DFT results

* MnCu2Ga(110) surface (space group Fm-3m, No. 225), 4.1 Å film: BEEF-vdW workfunction 4.6 eV
* CrCo2Ge(110) surface (space group Fm-3m, No. 225), 8.0 Å film: GGA-PBEsol workfunction 4.7 eV
* Sc4TiN4(100) surface (space group I4/m, No. 87), 13.9 Å film: GGA-PBEsol workfunction 2.6 eV
* RhPdO2 delafossite(10-10) surface, 3.5 Å film: GGA-PBEsol workfunction 5.3 eV
* Pt4In(001) surface (space group Imma, No. 74), 6.9 Å film: HISS workfunction 4.4 eV
* Rb2TcCl2Br4(101) surface (space group I4/mmm, No. 139), 17.5 Å film: optB86b-vdW workfunction 5.3 eV
* Ru5AuGa6 (space group Immm), (001) surface, 19.1 Å film: optB86b-vdW workfunction 5.0 eV
* La3Cu2Zn7(100) surface (space group C2/m, No. 12), 8.8 Å film: r2SCAN+SOC workfunction 3.1 eV
* La3Cu2Sn2 (space group Immm), (100) surface, 10.9 Å film: GGA-PBEsol workfunction 3.4 eV
* Cr3Pd2, (110) film, about 8 Å thick, with V for the outermost Cr: optPBE-vdW workfunction 4.9 eV
* KZrTe2, (11-20)-cut slab, about 8 Å thick (on the ordered crystal's own axes), with Cs for the outermost K: r²SCAN workfunction 2.8 eV
* Ti2Al(001) surface (space group Pnma, No. 62), 12.6 Å film: r2SCAN+D3(BJ) workfunction 3.7 eV
* CaBe2Ge2-type ThCo2P2(100) surface, 8.0 Å film: LDA workfunction 4.1 eV
* ZrSnTe4, two-dimensional crystal: LDA workfunction 5.6 eV
* ZrAu2Ga(110) surface (space group Fm-3m, No. 225), 11.6 Å film: r2SCAN+rVV10+SOC workfunction 4.7 eV
* RuI3 (space group P-31m), sheet, 2 layers: r²SCAN workfunction 5.4 eV